Calculated properties

formula  symmetry  system  expt.  functional  remark  result
In2TeSe  #1  S at the Se position (SSe) (site 3 of 4), 1 in 8  -  optB86b-vdW  -  computed maximum gap around the Fermi energy 0.424 eV; computed energy gap between occupied and unoccupied states 0.424 eV
GeSb2Se2Te2  #160  free-standing 2D crystal, 1 layer  -  optB88-vdW  doubtful  conduction band minimum below the vacuum level 4.94 eV
TiCoSi4  #38  -  -  MACE-MPA-0 (machine-learned potential)  -  V/N 12.8 Å³/atom
CuZnO2  #160  In at the Zn position (InZn), 25% In  -  DFT (r2SCAN)  doubtful  lattice parameter c 15.85 Å
elemental magnesium (Mg)  #229  -  -  DFT (LDA)  -  D(E) averaged from about 0.4 eV below to about 0.4 eV above E_F 0.419 states/eV per atom; second-order elastic constant C11 38.05 GPa; second-order elastic constant C12 39.83 GPa; second-order elastic constant C44 33.61 GPa
Mg2ZnCd2O5  Cm  -  -  DFT (LDA)  -  E_f -1.84 eV per atom
NaLiMn2S4  #25  -  -  DFT (r2SCAN)  not the ground state; doubtful  D(E) averaged from about 0.4 eV below to about 0.4 eV above E_F 0.301 states/eV per atom; spin polarization near the Fermi level 99.87 %
NbVO5  #8  -  -  hybrid DFT (HSE06)  -  computed minimum direct energy gap 3.456 eV
Fe2CoNiB2 (110) surface  #42  5.3 Å film  -  DFT (PBEsol)  -  surface energy 2.87 J m-2
Sc2InAl3N6 (10-10) surface  #157  4.9 Å film  -  DFT (PBE)  -  conduction band minimum below the vacuum level 2.71 eV
LiCuBr2 (100) surface  #31  8.0 Å film  -  DFT (PBEsol)  -  surface energy 0.15 J m-2
zinc-blende calcium monosulfide  -  Se at the S position (SeS), 1 in 16  undoped CaS (Fm-3m): band gap 4.4 eV (indirect)  DFT (PBE)  -  computed maximum gap around the Fermi energy 3.423 eV; computed energy gap between occupied and unoccupied states 3.423 eV
ZrSnSe4  P-3m1  Bi substituting for Sn, 1 in 4  -  PBE0  -  computed energy gap between occupied and unoccupied states 0.000 eV
MoSeS  P-3m1  Bi substituting for Mo (next to 6 Se), 8.33% Bi  -  GFN1-xTB (tight binding)  doubtful: it relaxed to a cell whose proportions differ from the given one's by over 8%  computed energy gap between occupied and unoccupied states 0.000 eV
WMoSe2Te2  P3m1  neutral Mo-on-Te antisite (next to 3 Mo), 24-atom cell  -  rev-vdW-DF2  -  total magnetic moment per cell 2 Bohr magnetons; maximum spin magnetic moment on a single atom 1.236 Bohr magnetons
Cu2InGaO4  #51  neutral O vacancy (VO) (next to 1 Cu, 2 Ga and 1 In), 32-atom cell, from the pure elements  -  DFT (LDA)  doubtful: it includes the strain energy of another functional's geometry  formation energy 4.02 eV